According to r²SCAN, RuB4 (No. 59) has a r2SCAN resistivity of a square wire of width 8 nm at room temperature, including any spin-orbit correction of 36.2 micro-ohm cm, a Drude momentum relaxation time of electrons at room temperature in r2SCAN, with any spin-orbit coupling correction included of 30.6 fs, a phonon-limited resistivity at 77 K from the Ziman formula (r2SCAN, including any spin-orbit correction) of 0.74 micro-ohm cm, a plasma frequency (r2SCAN, with any SOC correction) of 2.57 eV, a temperature coefficient of the phonon-limited resistivity at room temperature (r2SCAN, with any spin-orbit correction) of 0.554 % per K and a maximum-to-minimum directional resistivity ratio from r2SCAN with any spin-orbit coupling correction of 3.93. According to r²SCAN, SrCa2Zn2 (No. 65) has a r2SCAN resistivity of a square wire of width 8 nm at room temperature, including any spin-orbit correction of 20.5 micro-ohm cm, a Drude relaxation time at room temperature of 12.95 fs, a phonon-limited resistivity at 77 K from the Ziman formula (r2SCAN, including any spin-orbit correction) of 4.09 micro-ohm cm, an unscreened plasma frequency ωp from the r²SCAN functional of 4.29 eV, a temperature coefficient of the phonon-limited resistivity at room temperature (r2SCAN, with any spin-orbit correction) of 0.347 % per K and a maximum-to-minimum directional resistivity ratio from r2SCAN with any spin-orbit coupling correction of 2.84. According to r²SCAN, ScRh6Ge4 (No. 187) has a r2SCAN resistivity of a square wire of width 8 nm at room temperature, including any spin-orbit correction of 48.5 micro-ohm cm, a Drude momentum relaxation time of electrons at room temperature in r2SCAN, with any spin-orbit coupling correction included of 13.8 fs, a phonon-limited resistivity at 77 K from the Ziman formula (r2SCAN, including any spin-orbit correction) of 6.85 micro-ohm cm, a plasma frequency (r2SCAN, with any SOC correction) of 2.98 eV, a temperature coefficient of the phonon-limited resistivity at room temperature (r2SCAN, with any spin-orbit correction) of 0.357 % per K and a maximum-to-minimum directional resistivity ratio from r2SCAN with any spin-orbit coupling correction of 1.76. At the r²SCAN level, Sc5N4 (No. 166) shows a r2SCAN resistivity of a square wire of width 8 nm at room temperature, including any spin-orbit correction of 51.9 micro-ohm cm, a Drude momentum relaxation time of electrons at room temperature in r2SCAN, with any spin-orbit coupling correction included of 21.7 fs, a phonon-limited electrical resistivity at 77 K from the Ziman formula of 1.64 micro-ohm cm, a plasma frequency (r2SCAN, with any SOC correction) of 2.47 eV, a temperature coefficient of the phonon-limited resistivity at room temperature (r2SCAN, with any spin-orbit correction) of 0.480 % per K and a maximum-to-minimum directional resistivity ratio from r2SCAN with any spin-orbit coupling correction of 5.38. At the r²SCAN level, Ni6GeSi (P4/mmm) shows a r2SCAN resistivity of a square wire of width 8 nm at room temperature, including any spin-orbit correction of 64.8 micro-ohm cm, a Drude momentum relaxation time of electrons at room temperature in r2SCAN, with any spin-orbit coupling correction included of 35.0 fs, a phonon-limited resistivity at 77 K from the Ziman formula (r2SCAN, including any spin-orbit correction) of 5.21 micro-ohm cm, a plasma frequency (r2SCAN, with any SOC correction) of 1.93 eV, a temperature coefficient of the phonon-limited resistivity at room temperature (r2SCAN, with any spin-orbit correction) of 0.372 % per K and a ratio of the largest to the smallest principal resistivity of 1.01. At the r²SCAN level, LaCu2Si2 (No. 139) shows a r2SCAN resistivity of a square wire of width 8 nm at room temperature, including any spin-orbit correction of 27.8 micro-ohm cm, a Drude momentum relaxation time of electrons at room temperature in r2SCAN, with any spin-orbit coupling correction included of 15.0 fs, a phonon-limited electrical resistivity at 77 K from the Ziman formula of 1.84 micro-ohm cm, a plasma frequency (r2SCAN, with any SOC correction) of 5.03 eV, a temperature coefficient of the phonon-limited resistivity at room temperature (r2SCAN, with any spin-orbit correction) of 0.378 % per K and a maximum-to-minimum directional resistivity ratio from r2SCAN with any spin-orbit coupling correction of 1.08. According to r²SCAN, Sc8CN3 (No. 166) has a r2SCAN resistivity of a square wire of width 8 nm at room temperature, including any spin-orbit correction of 30.9 micro-ohm cm, a Drude momentum relaxation time of electrons at room temperature in r2SCAN, with any spin-orbit coupling correction included of 16.9 fs, a phonon-limited resistivity at 77 K from the Ziman formula (r2SCAN, including any spin-orbit correction) of 1.62 micro-ohm cm, a plasma frequency (r2SCAN, with any SOC correction) of 3.31 eV, a temperature coefficient of the phonon-limited resistivity at room temperature (r2SCAN, with any spin-orbit correction) of 0.445 % per K and a maximum-to-minimum directional resistivity ratio from r2SCAN with any spin-orbit coupling correction of 4.43. According to r²SCAN, Cu5Ge (No. 155) has a r2SCAN resistivity of a square wire of width 8 nm at room temperature, including any spin-orbit correction of 20.0 micro-ohm cm, a Drude momentum relaxation time of electrons at room temperature in r2SCAN, with any spin-orbit coupling correction included of 13.3 fs, a phonon-limited resistivity at 77 K from the Ziman formula (r2SCAN, including any spin-orbit correction) of 1.53 micro-ohm cm, a plasma frequency (r2SCAN, with any SOC correction) of 6.38 eV, a temperature coefficient of the phonon-limited resistivity at room temperature (r2SCAN, with any spin-orbit correction) of 0.356 % per K and a maximum-to-minimum directional resistivity ratio from r2SCAN with any spin-orbit coupling correction of 1.11. According to r²SCAN, ScIn2Se4 (No. 166) has a r2SCAN resistivity of a square wire of width 8 nm at room temperature, including any spin-orbit correction of 324.6 micro-ohm cm, a Drude relaxation time at room temperature of 3.28 fs, a phonon-limited resistivity at 77 K from the Ziman formula (r2SCAN, including any spin-orbit correction) of 70.21 micro-ohm cm, an unscreened plasma frequency ωp from the r²SCAN functional of 2.18 eV, a temperature coefficient of the phonon-limited resistivity at room temperature (r2SCAN, with any spin-orbit correction) of 0.341 % per K and a maximum-to-minimum directional resistivity ratio from r2SCAN with any spin-orbit coupling correction of 1.29. According to r²SCAN, MAX-phase Zr2InN has a r2SCAN resistivity of a square wire of width 8 nm at room temperature, including any spin-orbit correction of 48.5 micro-ohm cm, a Drude momentum relaxation time of electrons at room temperature in r2SCAN, with any spin-orbit coupling correction included of 11.1 fs, a phonon-limited electrical resistivity at 77 K from the Ziman formula of 4.00 micro-ohm cm, a plasma frequency (r2SCAN, with any SOC correction) of 3.74 eV, a temperature coefficient of the phonon-limited resistivity at room temperature (r2SCAN, with any spin-orbit correction) of 0.395 % per K and a maximum-to-minimum directional resistivity ratio from r2SCAN with any spin-orbit coupling correction of 1.10. At the r²SCAN level, antiperovskite La3InO shows a r2SCAN resistivity of a square wire of width 8 nm at room temperature, including any spin-orbit correction of 40.0 micro-ohm cm, a Drude momentum relaxation time of electrons at room temperature in r2SCAN, with any spin-orbit coupling correction included of 13.0 fs, a phonon-limited resistivity at 77 K from the Ziman formula (r2SCAN, including any spin-orbit correction) of 4.82 micro-ohm cm, a plasma frequency (r2SCAN, with any SOC correction) of 3.75 eV, a temperature coefficient of the phonon-limited resistivity at room temperature of 0.359 % per K and a maximum-to-minimum directional resistivity ratio from r2SCAN with any spin-orbit coupling correction of 1.00. According to r²SCAN, Pd5InAs (No. 123) has a r2SCAN resistivity of a square wire of width 8 nm at room temperature, including any spin-orbit correction of 40.0 micro-ohm cm, a Drude relaxation time at room temperature of 35.8 fs, a phonon-limited resistivity at 77 K from the Ziman formula (r2SCAN, including any spin-orbit correction) of 2.33 micro-ohm cm, an unscreened plasma frequency ωp from the r²SCAN functional of 3.27 eV, a temperature coefficient of the phonon-limited resistivity at room temperature (r2SCAN, with any spin-orbit correction) of 0.352 % per K and a maximum-to-minimum directional resistivity ratio from r2SCAN with any spin-orbit coupling correction of 1.55. At the r²SCAN level, rocksalt ScSe (No. 225) (spin-orbit: if heavy) shows a r2SCAN resistivity of a square wire of width 8 nm at room temperature, including any spin-orbit correction of 62.6 micro-ohm cm. According to r²SCAN, rhombohedral MoB2 has a r2SCAN resistivity of a square wire of width 8 nm at room temperature, including any spin-orbit correction of 11.5 micro-ohm cm, a Drude momentum relaxation time of electrons at room temperature in r2SCAN, with any spin-orbit coupling correction included of 12.6 fs, a phonon-limited resistivity at 77 K from the Ziman formula (r2SCAN, including any spin-orbit correction) of 0.66 micro-ohm cm, a plasma frequency (r2SCAN, with any SOC correction) of 6.29 eV, a temperature coefficient of the phonon-limited resistivity at room temperature (r2SCAN, with any spin-orbit correction) of 0.459 % per K and a ratio of the largest to the smallest principal resistivity of 2.05. According to r²SCAN, Zr5C4O (No. 166) has a r2SCAN resistivity of a square wire of width 8 nm at room temperature, including any spin-orbit correction of 55.7 micro-ohm cm, a Drude momentum relaxation time of electrons at room temperature in r2SCAN, with any spin-orbit coupling correction included of 3.9 fs, a phonon-limited resistivity at 77 K from the Ziman formula (r2SCAN, including any spin-orbit correction) of 7.49 micro-ohm cm, a plasma frequency (r2SCAN, with any SOC correction) of 4.42 eV, a temperature coefficient of the phonon-limited resistivity at room temperature (r2SCAN, with any spin-orbit correction) of 0.408 % per K and a ratio of the largest to the smallest principal resistivity of 1.99. At the r²SCAN level, B1 NbC shows a r2SCAN resistivity of a square wire of width 8 nm at room temperature, including any spin-orbit correction of 28.3 micro-ohm cm, a Drude momentum relaxation time of electrons at room temperature in r2SCAN, with any spin-orbit coupling correction included of 3.6 fs, a phonon-limited resistivity at 77 K from the Ziman formula (r2SCAN, including any spin-orbit correction) of 3.00 micro-ohm cm, a plasma frequency (r2SCAN, with any SOC correction) of 7.66 eV, a temperature coefficient of the phonon-limited resistivity at room temperature (r2SCAN, with any spin-orbit correction) of 0.400 % per K and a ratio of the largest to the smallest principal resistivity of 1.00. According to r²SCAN, TiN has a r2SCAN resistivity of a square wire of width 8 nm at room temperature, including any spin-orbit correction of 21.1 micro-ohm cm, a Drude momentum relaxation time of electrons at room temperature in r2SCAN, with any spin-orbit coupling correction included of 4.8 fs, a phonon-limited resistivity at 77 K from the Ziman formula (r2SCAN, including any spin-orbit correction) of 1.19 micro-ohm cm, a plasma frequency (r2SCAN, with any SOC correction) of 7.86 eV, a temperature coefficient of the phonon-limited resistivity at room temperature (r2SCAN, with any spin-orbit correction) of 0.435 % per K and a maximum-to-minimum directional resistivity ratio from r2SCAN with any spin-orbit coupling correction of 1.00. At the r²SCAN level, Zr4CuP (No. 124) shows a r2SCAN resistivity of a square wire of width 8 nm at room temperature, including any spin-orbit correction of 51.5 micro-ohm cm, a Drude momentum relaxation time of electrons at room temperature in r2SCAN, with any spin-orbit coupling correction included of 8.1 fs, a phonon-limited resistivity at 77 K from the Ziman formula (r2SCAN, including any spin-orbit correction) of 10.33 micro-ohm cm, a plasma frequency (r2SCAN, with any SOC correction) of 3.06 eV, a temperature coefficient of the phonon-limited resistivity at room temperature (r2SCAN, with any spin-orbit correction) of 0.361 % per K and a maximum-to-minimum directional resistivity ratio from r2SCAN with any spin-orbit coupling correction of 2.03. At the r²SCAN level, Zn4Al (R-3m) shows a r2SCAN resistivity of a square wire of width 8 nm at room temperature, including any spin-orbit correction of 10.9 micro-ohm cm, a Drude momentum relaxation time of electrons at room temperature in r2SCAN, with any spin-orbit coupling correction included of 8.6 fs, a phonon-limited resistivity at 77 K from the Ziman formula (r2SCAN, including any spin-orbit correction) of 0.98 micro-ohm cm, a plasma frequency (r2SCAN, with any SOC correction) of 10.38 eV, a temperature coefficient of the phonon-limited resistivity at room temperature of 0.354 % per K and a maximum-to-minimum directional resistivity ratio from r2SCAN with any spin-orbit coupling correction of 1.28. According to r²SCAN, Ti4SiN3 (P63/mmc) has a r2SCAN resistivity of a square wire of width 8 nm at room temperature, including any spin-orbit correction of 47.8 micro-ohm cm, a Drude momentum relaxation time of electrons at room temperature in r2SCAN, with any spin-orbit coupling correction included of 7.1 fs, a phonon-limited resistivity at 77 K from the Ziman formula (r2SCAN, including any spin-orbit correction) of 2.96 micro-ohm cm, a plasma frequency (r2SCAN, with any SOC correction) of 4.33 eV, a temperature coefficient of the phonon-limited resistivity at room temperature of 0.439 % per K and a maximum-to-minimum directional resistivity ratio from r2SCAN with any spin-orbit coupling correction of 1.10. According to r²SCAN, Zr4Ga3Ge (No. 25) has a r2SCAN resistivity of a square wire of width 8 nm at room temperature, including any spin-orbit correction of 21.0 micro-ohm cm, a Drude momentum relaxation time of electrons at room temperature in r2SCAN, with any spin-orbit coupling correction included of 14.1 fs, a phonon-limited electrical resistivity at 77 K from the Ziman formula of 3.22 micro-ohm cm, a plasma frequency (r2SCAN, with any SOC correction) of 3.91 eV, a temperature coefficient of the phonon-limited resistivity at room temperature (r2SCAN, with any spin-orbit correction) of 0.367 % per K and a maximum-to-minimum directional resistivity ratio from r2SCAN with any spin-orbit coupling correction of 3.19. At the r²SCAN level, NbRhSi (Pnma) shows a r2SCAN resistivity of a square wire of width 8 nm at room temperature, including any spin-orbit correction of 94.6 micro-ohm cm, a Drude relaxation time at room temperature of 30.48 fs, a phonon-limited resistivity at 77 K from the Ziman formula (r2SCAN, including any spin-orbit correction) of 6.17 micro-ohm cm, an unscreened plasma frequency ωp from the r²SCAN functional of 1.76 eV, a temperature coefficient of the phonon-limited resistivity at room temperature (r2SCAN, with any spin-orbit correction) of 0.384 % per K and a maximum-to-minimum directional resistivity ratio from r2SCAN with any spin-orbit coupling correction of 1.40. At the r²SCAN level, SrCa2Mg (No. 99) shows a r2SCAN resistivity of a square wire of width 8 nm at room temperature, including any spin-orbit correction of 28.1 micro-ohm cm, a Drude momentum relaxation time of electrons at room temperature in r2SCAN, with any spin-orbit coupling correction included of 19.1 fs, a phonon-limited electrical resistivity at 77 K from the Ziman formula of 2.92 micro-ohm cm, a plasma frequency (r2SCAN, with any SOC correction) of 4.07 eV, a temperature coefficient of the phonon-limited resistivity at room temperature (r2SCAN, with any spin-orbit correction) of 0.350 % per K and a maximum-to-minimum directional resistivity ratio from r2SCAN with any spin-orbit coupling correction of 1.10. At the r²SCAN level, NaCl-type ZrAs shows a r2SCAN resistivity of a square wire of width 8 nm at room temperature, including any spin-orbit correction of 47.2 micro-ohm cm, a Drude momentum relaxation time of electrons at room temperature in r2SCAN, with any spin-orbit coupling correction included of 3.2 fs, a phonon-limited resistivity at 77 K from the Ziman formula (r2SCAN, including any spin-orbit correction) of 7.96 micro-ohm cm, a plasma frequency (r2SCAN, with any SOC correction) of 6.12 eV, a temperature coefficient of the phonon-limited resistivity at room temperature (r2SCAN, with any spin-orbit correction) of 0.348 % per K and a maximum-to-minimum directional resistivity ratio from r2SCAN with any spin-orbit coupling correction of 1.00.